Computed values

1. Ag₂CdVTe₄ (space group I4̄2m), uniaxial [001] strain of -1.5%: N12 magnetization M 0.12 μ_B/atom